DFT results

trigonal Nb10Si6C in P-31m, neutral Nb vacancy (V(Nb)) (site 3 of 3), 34-atom supercell, elemental reference states
functional: DFT-PBEsol
E_f: 3.93 eV

hexagonal Ni7B3 in P63mc, neutral B vacancy (V(B)), 40-site supercell, μ_Ni at the Ni-rich limit
functional: DFT-PBEsol
E_f: 0.31 eV

orthorhombic InGa3N2As2 in Cmm2, neutral Ga vacancy (V(Ga)) (site 1 of 2), 32-atom supercell, elemental reference states
functional: DFT-r2SCAN
E_f: 1.63 eV

MnAsSe4, neutral Se-on-As antisite in a sheet, 36-atom cell, from the pure elements
functional: r²SCAN+rVV10
remark: doubtful: it includes the strain energy of another functional's geometry
E_f: 0.71 eV